Ti₄GeN₃ (P6₃/mmc) was studied in r²SCAN+rVV10, where its modulus of rigidity (G) equals 144 GPa and its Young's modulus equals 358 GPa.
The (10-12) surface of Ni2Sn (P63/mmc) (no spin) was studied in r²SCAN+rVV10, where its work function Φ equals 4.48 eV.
A neutral v_{Se} center in Ag₂BeSiSe₄ (I-4) was studied in r2SCAN, where its M_tot(with vacancy) − M_tot(pristine) equals 0.00 μ_B.
the inverse perovskite Sr₃SnO (110) surface was studied in r2SCAN, where its E_vac − E_VBM equals 1.78 eV.
A neutral v_{N} center in Y₂InN (Cmcm) (N-rich) was studied in r2SCAN, where its formation energy equals 4.22 eV.
Within r2SCAN, a dilute W solute in Ta₅Si₃N (P6₃/mcm) is found to have a Ta-site substitutional solution enthalpy of W of -0.04 eV, a heat of solution of tungsten on the tantalum sublattice at the solubility limit of 0.06 eV and a misfit volume of substitutional tungsten on the tantalum sublattice of -2.3 Å3.
Ag2CdGeTeSe3 (Cm) was studied in r²SCAN+rVV10, where its enthalpy of formation equals -0.29 eV per atom.
A neutral v_{Sb} center in BiSbS₃ (Pnma) (Sb-rich) was studied in r²SCAN+rVV10, where its formation energy equals 2.64 eV.
MgGeO₃ (R3c) was studied in r2SCAN, where its net magnetic moment μ equals 0.00 μ_B/atom.
The (100) surface of TiFeNi14 (P4/mmm) was studied in r2SCAN, where its surface energy equals 2.51 J/m².
Within r²SCAN+rVV10, ordered Hg₀.₄Cd₀.₆Se₀.₂S₀.₈ (Cm) is found to have a bulk modulus K of 61 GPa.
Within optB86b-vdW, Ba₄Cu (R-3m) is found to have an enthalpy of formation of -0.02 eV per atom.
Within r2SCAN, Sc₃ZnGa₂ (P-3m1) is found to have a bulk modulus K of 85 GPa.
Within r2SCAN, the BaGa₃Sn (103) surface (I4mm) is found to have a surface energy of 0.61 J/m².
Within r2SCAN, the HfSe₂I₂ (111) surface (C2/m) is found to have a surface energy of 0.09 J/m².
Cu₁₅Al₄Sn (P4/m) was studied in r2SCAN, where its enthalpy of formation equals -0.13 eV per atom.
the Zr₃Mn₂Ga₆ (011) surface (Pmmn) was studied in RPBE, where its DFT-RPBE adsorption energy E_ads of N equals -1.14 eV.
Within r2SCAN, BaMg₂(PO₄)₂ (P-3) is found to have a mean atomic volume of 15.3 Å3/atom.
Within r²SCAN+rVV10, Ta2Be (I4/mcm) is found to have an elongation of the Wulff shape of 1.03, a flatness of the equilibrium crystal habit of 1, a surface area fraction of the dominant form on the equilibrium crystal shape of 46 %, a Wulff-shape surface energy Σγ_hkl A_hkl/ΣA_hkl of 3.24 J/m², a nanoparticle formation energy (size 5 nm) of 0.184 eV per atom and a sphericity (Wulff construction) of 0.97.
TiReB (P-62m) was studied in r2SCAN, where its mass per unit volume equals 11.31 g/cm3, its energy relative to competing phases equals 177 meV/atom, its atomization energy per atom equals 6.73 eV per atom and its electronic density of states at the Fermi level N(EF) equals 0.70 per eV per atom.
Cd₄Zn₁₁CrSe₁₆ (I222) was studied in HSE06, where its calculated band gap equals 1.72 eV.
Within r2SCAN, Sr₂Si₃ (Cmcm) is found to have a mass per unit volume of 3.50 g/cm3, an energy relative to competing phases of 22 meV/atom, an atomization energy per atom of 3.97 eV per atom and an electronic density of states at the Fermi level N(EF) of 0.42 per eV per atom. In the lab, Sr2Si3 (phase not stated) shows a density of 3.197 g/cm³ (X-ray).
Within HSE06, LiInGe₂O₆ (C2/c) is found to have a calculated band gap of 4.43 eV.
The (001) surface of SrV4O10 (P-1) was studied in the study of adsorption in HSE06+D4 (starting from r²SCAN's structures), where its hydrogen adsorption energy E_ads at the HSE06-D4 level equals -1.00 eV.
Sr24ZnIr7O48 (P-1) was studied in r2SCAN (remark: the magnetic order is undecided), where its highest magnetic moment on any atom equals 1.15 μ_B, its saturation magnetization equals 0.05 T and its min(E_non-FM) − EFM equals -22 meV per magnetic atom.
Within r2SCAN, perovskite LaYO₃ is found to have a calculated band gap of 4.97 eV.
Within r2SCAN, post-perovskite CaRhO₃ is found to have a ΔE for O₂ release of 2.27 eV per molecule and a relative mass loss Δm/m0 for the first O₂ release step of 4.2 %.
The (100) surface of Fe3CuN (Pm-3m) was studied in RPBE, where its DFT-RPBE adsorption energy E_ads of H equals -0.66 eV, its DFT-RPBE adsorption energy E_ads of N equals 0.34 eV and its difference in energy of adsorption (H minus N) at the GGA-RPBE level equals -0.999 eV.
Within PBEsol, half-Heusler MgCuBi (F-43m) is found to have a net magnetic moment μ of 0.00 μ_B/atom.
Within a search for surface states (r²SCAN), AcAlO₃ (Pm-3m) (face: (2 1 1), atoms: as cut) is found to have a calculated total in-gap energy width of surface states of 2.89 eV, a calculated in-gap extent of occupied surface states above the bulk VBM of 1.11 eV and a calculated extent of unoccupied surface states into the band gap of 1.79 eV.
Zn8Ti7TaF48 (R-3) was studied in r²SCAN0, where its mean atomic volume equals 13.1 Å3/atom.
The (105) surface of α-ThSi2-type LaGe2 (I41/amd) was studied in r2SCAN, where its surface energy equals 0.61 J/m².